Calculated properties

| formula | symmetry | system | functional | remark | result |
|---|---|---|---|---|---|
| MnNiAl2 | P4/mmm | - | r²SCAN+rVV10 | doubtful: it includes the strain energy of another functional's geometry | energy of formation -0.48 eV/atom |
| NbWMo2S8 | P3m1 | - | GFN1-xTB (tight binding) | - | volume 17.2 Å³/atom |
| ordered Hf₀.₅Ti₀.₅N | P4/mmm | - | PET-OMat-S (machine-learned potential) | - | bulk modulus 261 GPa |
| NaYAsBr | P4/mmm | -3% biaxial strain in the (001) plane, other dimensions held | CHGNet 0.3.0 (machine-learned potential) | without LO-TO splitting | top optical phonon 158 cm-1 |
| ordered Ge₀.₂₅Si₀.₇₅O₂ | P321 | P321 order with 12% unlike pairs | DFT (PBEsol) | - | volume 16.4 Å³/atom |
| Mg₂OsH₆ | Fm3̄m | - | HSE06@PBE | - | calculated band gap 4.62 eV |
| MgCdCu4Si2Se8 | Pm | +2% biaxial strain in the (001) plane, other dimensions held | DFT (PBE) | doubtful | hole mass (harmonic mean over directions) 0.313 m_e |
| Sr₂TiHfO₆ | P4/mmm | at 4.5 GPa | DFT (PBE) | - | lattice constant a 4.020 Å; lattice constant c 7.974 Å; density 6.412 g/cm³; mean distance to the nearest neighbour 2.132 Å; shortest distance from Sr to its first shell of neighbours 2.764 Å; longest distance from Sr to its first shell of neighbours 2.899 Å |